DFT results

1. monoclinic AcLaTe4Tl2 (P2/m): r²SCAN bulk modulus 29 GPa